crystal & space group & case & theory & result \\
\hline
CrCuS$_2$ & #156 & - & r2SCAN + SOC & Cr orbital moment for magnetization along the c axis -0.017 μB \\
Al$_2$B$_2$F$_2$O$_6$Sn & #141 & B vacancy, in the growth that favours it most & r2SCAN with HSE06 band edges & midgap formation energy 5.69 eV \\
FeNi$_2$ & #71 & - & r2SCAN + SOC & MAE per unit volume 0.81 MJ/m³; MAE 0.056 meV per magnetic atom; μ₀H_a 1.4 T; magnetic hardness parameter κ 0.68; upper limit of the energy product 439 kJ/m³ \\
TiCo2Zn & Fm-3m & - & r2SCAN + SOC & MAE per unit volume -0.82 MJ/m³; MAE -0.12 meV per magnetic atom \\